{"compound": "MgMoF₅", "space_group": "C2/c, No. 15", "system": "Sc dopant on a Mg site, substitution level 1/4", "method": "PBEsol", "remark": "not the ground state", "energy of substitution [eV]": -0.6}
{"compound": "D022 Pd₃In", "system": "Ge dopant on an In site, substitution level 1/8", "method": "HSE06", "electronic DOS in a window of about ±0.4 eV centered on the Fermi energy [states/eV per atom]": 0.280}
{"compound": "TiMo₃S₂Se₆", "space_group": "P3m1, No. 156", "system": "Bi dopant on a Mo site (site 2 of 3), substitution level 1/12", "method": "HSE06", "electronic DOS in a window of about ±0.4 eV centered on the Fermi energy [states/eV per atom]": 0.185}
{"compound": "YFe₂BSi", "space_group": "I4mm, No. 107", "method": "r²SCAN", "average volume per atom [Å^3/atom]": 13}
{"compound": "LaAg8Zn4", "space_group": "C2/m", "system": "neutral Ag interstitial, 26-atom cell, from the pure elements", "method": "PBEsol", "E_f [eV]": 2.0}
{"compound": "Ge₂Si₅C₅", "space_group": "P3m1, No. 156", "method": "GFN1-xTB (tight binding)", "electronic DOS in a window of about ±0.4 eV centered on the Fermi energy [states/eV per atom]": 0.097}
{"compound": "(010)-oriented NbPtSi surface", "space_group": "Pnma, No. 62", "system": "5.7 Å thick layer", "method": "LDA", "vacuum work function [eV]": 4.7}
{"compound": "MoNi₉Ga₂", "space_group": "P4/mmm, No. 123", "system": "neutral vacancy on the Mo sublattice, relative to the pure elements, supercell of 48 atoms", "method": "BEEF-vdW", "remark": "doubtful: it includes the strain energy of another functional's geometry", "E_f [eV]": 1.2}